Computed values

compound, theory, remark, result
F-43m ZnTe(110) on R-3m RbNdSe2(10-14), r2SCAN+rVV10, -, work of separation 0.402 J m-2; shortest interatomic distance across the interface 2.52 Å; interfacial dipole shift 1.14 eV
Os(0001) coating on ε-TaN-structured TaN(10−11), r2SCAN+rVV10, -, work of separation 3.95 J m-2; work of adhesion (lesser of the work of separation and twice the metal surface energy) 3.95 J m-2; Young's contact angle 85.1 degrees; equilibrium interfacial distance d0 1.73 Å
"I41/amd TiO2(112) on Fm-3m BaTe(100), fit 2", r2SCAN+rVV10, -, work of separation 0.382 J m-2; shortest interatomic distance across the interface 2.71 Å; interfacial dipole shift 0.859 eV
R-3c LaCuO3(11-20) on Cmcm BaPd(010), r2SCAN+rVV10, -, work of separation 2.43 J m-2; shortest interatomic distance across the interface 2.09 Å; contact potential difference Φ(LaCuO3) − Φ(BaPd) 3.89 eV
I4/mmm In(101) on P63/mmc WSe2(0001), r2SCAN+rVV10, this method failed a lab check: work of separation, work of separation 0.390 J m-2
Pnma TiSi(210) on F-43m BeS(110), r2SCAN+rVV10, this method failed a lab check: work of separation, work of separation 0.778 J m-2
P63/mmc Ti(10-11) on Pnma Sb2Se3(100), r2SCAN+rVV10, this method failed a lab check: work of separation, work of separation 2.81 J m-2
I41/amd ZrSiO4(100) on P3121 Te(10-10), r2SCAN+rVV10, -, work of separation 0.379 J m-2; shortest interatomic distance across the interface 3.08 Å; interfacial dipole shift 0.803 eV
"Fm-3m Ag(100) on P-6m2 MoP(10-11), fit 3", r2SCAN+rVV10, -, work of separation 2.24 J m-2; shortest interatomic distance across the interface 2.50 Å; contact potential difference Φ(Ag) − Φ(MoP) -0.149 eV
Fm-3m Pt(100) on I4/mmm ZrAl3(001), r2SCAN+rVV10, -, work of separation 6.55 J m-2; shortest interatomic distance across the interface 2.50 Å; contact potential difference Φ(Pt) − Φ(ZrAl3) 1.53 eV
"Fd-3m NdMg2(111) on P63mc GaN(0001)A, fit 2", r2SCAN+rVV10, this method failed a lab check: work of separation, work of separation 3.60 J m-2
C2/m In2Si2O7(010) on Fm-3m PbTe(110), r2SCAN+rVV10, -, work of separation 1.26 J m-2; shortest interatomic distance across the interface 2.26 Å; interfacial dipole shift -0.256 eV
Pm-3n W(100) on Pm-3n Nb3Ge(100), r2SCAN+rVV10, -, work of separation 6.55 J m-2; shortest interatomic distance across the interface 2.50 Å; contact potential difference Φ(W) − Φ(Nb3Ge) 1.32 eV
Ir(001) coating on corundum-structured Al2O3(01−12), r2SCAN+rVV10, this method failed a lab check: a work of adhesion's change between two substrates, work of separation 1.91 J m-2; work of adhesion (lesser of the work of separation and twice the metal surface energy) 1.91 J m-2; Young's contact angle 118 degrees
Pnma TiSi(110) on Pm-3m BaSnO3(110), r2SCAN+rVV10, this method failed a lab check: work of separation, work of separation 2.33 J m-2
"Pm-3m TbHg(111) on P63mc AlN(10-10), fit 2", r2SCAN+rVV10, this method failed a lab check: work of separation, work of separation 2.20 J m-2
"P-3m1 MgCl2(0001) on Fm-3m ZrO2(111), fit 2", r2SCAN+rVV10, -, work of separation 0.235 J m-2; shortest interatomic distance across the interface 3.11 Å; interfacial dipole shift -0.102 eV
Fm-3m Li2S(110) on Cc Ga2Se3(010), r2SCAN+rVV10, -, work of separation 1.02 J m-2; shortest interatomic distance across the interface 2.31 Å; interfacial dipole shift -0.751 eV
I4/mmm In(101) on Pnma SrSnO3(001), r2SCAN+rVV10, this method failed a lab check: work of separation, work of separation 1.05 J m-2
Fm-3m NaF(100) on Fm-3m BaTe(100), r2SCAN+rVV10, -, work of separation 0.319 J m-2; shortest interatomic distance across the interface 2.89 Å; interfacial dipole shift -1.16 eV
F-43m CuCl(110) on F-43m BeSe(110), r2SCAN+rVV10, -, work of separation 0.890 J m-2; shortest interatomic distance across the interface 2.09 Å; interfacial dipole shift -0.611 eV
"Imm2 Cu2SnTe3(010) on P42/nmc ZrO2(001), fit 3", r2SCAN+rVV10, this method failed a lab check: work of separation, work of separation 0.274 J m-2
Fm-3m BaTe(100) on F-43m InP(110), r2SCAN+rVV10, -, work of separation 0.374 J m-2; shortest interatomic distance across the interface 3.04 Å; interfacial dipole shift -1.08 eV
P-1 Bi4O7(010) on P63mc CdSe(11-20), r2SCAN+rVV10, -, work of separation 0.710 J m-2; shortest interatomic distance across the interface 2.27 Å; interfacial dipole shift -2.30 eV